Calculated properties

At the MACE-MPA-0 (machine-learned potential) level, Cu2GeS3 (space group Imm2) (-2.25% uniaxial strain along [010], other dimensions held) (remark: without LO-TO splitting) shows a maximum zone-center phonon frequency (no LO-TO splitting) of 370 1/cm.

At the r2SCAN+rVV10 level, Pb₃SrTa₂O₉ (space group P6₃/m) shows a CBM effective mass of 2.84 m_e.

According to HSE12, anti-ThCr2Si2-type Gd₂BiO₂ (+1% axial strain in the [001] direction) has a density of electronic states g(E) within roughly 0.2 eV on either side of the Fermi level of 0.101 states/eV per atom, a near-EF spin polarization of -1.43 %, a largest local magnetic moment (spin contribution) of 6.942 Bohr magnetons, a strain-induced change in total energy of 0.638 meV atom⁻¹ and a uniaxial stress (+ tensile, − compressive) of 0.997 GPa.

At the PET-OMAD-S (machine-learned potential) level, Cs₂AuH₅ (space group I4mm) (remark: without LO-TO splitting) shows a maximum zone-center phonon frequency (no LO-TO splitting) of 2048 1/cm.